Computed values

Q: What does the Boltzmann equation for a metal (on r2SCAN's electron-phonon coupling, with PBEsol's spin-orbit correction) give for ScHfN2 in I41/amd (spin-orbit: if heavy)?
A: The phonon-limited resistivity at 300 K in r2SCAN, with any correction for spin-orbit coupling is 11.32 μΩ cm, the phonon-limited resistivity at 300 K along the best direction in r2SCAN, with any correction for spin-orbit coupling is 10.72 μΩ cm, the ratio of the highest to the lowest resistivity by direction in r2SCAN, with any correction for spin-orbit coupling is 1.19, the mean free path of electrons at 300 K in r2SCAN, with any correction for spin-orbit coupling is 9.6 nm, the Drude lifetime of the electrons at 300 K in r2SCAN, with any correction for spin-orbit coupling is 9.5 fs and the resistivity at 300 K of a square wire 8 nm wide in r2SCAN, with any correction for spin-orbit coupling is 19.9 μΩ cm.

Task: estimate the Meep, on r2SCAN+rVV10 result for HgTaS2 in No. 187.
Answer: contrast of the mask's dense lines 99.0 % and mask's difference in best focus between two pitches 6.5 nm

Q: What does r²SCAN give for ZnSc8Hf3Ti4N16 in No. 160?
A: The volume is 10.8 Å³/atom.

Task: estimate the r²SCAN result for the (001) surface of KLa3Sc2Ru4As4O5 in No. 123.
Answer: surface energy 0.82 J/m2